DFT results

- trigonal InAl5As4P2 (P3m1): r2SCAN bulk modulus B 77 GPa
- monoclinic indium gallium aluminum arsenide (In3Ga4AlAs8) (Pm): PET-OMAD-S (machine-learned potential) bulk modulus B 59 GPa
- BAl4N2P3 (I-4m2): MACE-MPA-0 (machine-learned potential) bulk modulus B 119 GPa
- rhombohedral AuNi2IO6 (R3): PET-OMat-S (machine-learned potential) bulk modulus B 114 GPa
- cubic intermetallic MgZrIrIn (F-43m): r2SCAN bulk modulus B 140 GPa
- monoclinic CdZn4S2Te3 (Cm): PET-OMAD-S (machine-learned potential) bulk modulus B 55 GPa
- trigonal titanium tantalum thallium carbide (Ti3TaTl2C2) (P3m1): PBEsol bulk modulus B 145 GPa
- orthorhombic intermetallic MnRhNiIn (Pmmm): r2SCAN bulk modulus B 157 GPa
- tetragonal intermetallic Ag8Zr (I4/mmm): SevenNet-l3i5 (machine-learned potential) bulk modulus B 91 GPa
- tetragonal potassium sodium zinc fluoride (K2NaZnF6) (I4/m): r2SCAN (remark: doubtful) bulk modulus B 50 GPa
- tetragonal Sr2ZrO2Se2 (I4/mmm): LDA bulk modulus B 88 GPa
- tetragonal barium ruthenium arsenide (BaRuAs) (P4/nmm): HSE06+D3(BJ) bulk modulus B 36 GPa
- In2B4AsPSb4 (Cm): PET-OMAD-S (machine-learned potential) bulk modulus B 54 GPa
- TaAl6 (C2/m): HSE06 bulk modulus B 102 GPa
- rhombohedral rubidium potassium cadmium phosphide (Rb2K2CdP2) (R-3m): PET-OMat-S (machine-learned potential) bulk modulus B 14 GPa
- tetragonal intermetallic VFeGa (I4mm): PET-OMat-S (machine-learned potential) bulk modulus B 153 GPa
- cubic lithium lutetium platinum germanide (LiLuPtGe) (F-43m): PBEsol bulk modulus B 115 GPa
- tetragonal potassium lead tantalum oxide (K2PbTa2O7) (I4/mmm): PBEsol bulk modulus B 108 GPa
- orthorhombic Mg4SSe3 (Pmm2): HSE06 bulk modulus B 51 GPa
- monoclinic intermetallic Fe4Pt3Ni (C2/m): EAM (force field) bulk modulus B 185 GPa
- triclinic C16H10ZnN4O2 (P-1): rVV10 bulk modulus B 19 GPa
- monoclinic intermetallic Fe5Co2 (C2/m): MACE-MPA-0 (machine-learned potential) bulk modulus B 210 GPa
- monoclinic Zr3GeP (Cm), Cm order with 50% unlike pairs: PET-OMAD-S (machine-learned potential) bulk modulus B 122 GPa
- hexagonal indium gold aluminum germanide (In3AuAl3Ge2) (P-62m): r2SCAN bulk modulus B 72 GPa
- tetragonal La2AgPtGa4Al8 (I4/mmm): r2SCAN bulk modulus B 92 GPa
- cubic intermetallic CoCu3 (Pm-3m): r2SCAN bulk modulus B 161 GPa
- MgCoGa (P4/nmm): PBEsol bulk modulus B 82 GPa
- orthorhombic iron platinum nickel silicide (FePtNiSi3) (Pmm2): PBEsol bulk modulus B 192 GPa
- orthorhombic intermetallic Fe5Pt4Mn (Pmmm): MACE-MPA-0 (machine-learned potential) bulk modulus B 169 GPa
- orthorhombic intermetallic Nb3Cu (Cmmm), on the lattice of V3Cu: r2SCAN bulk modulus B 426 GPa
- orthorhombic intermetallic RuNi3Cu4 (Cmm2): MACE-MPA-0 (machine-learned potential) bulk modulus B 163 GPa
- rhombohedral intermetallic Mg3Ru2In2 (R-3m): r2SCAN bulk modulus B 90 GPa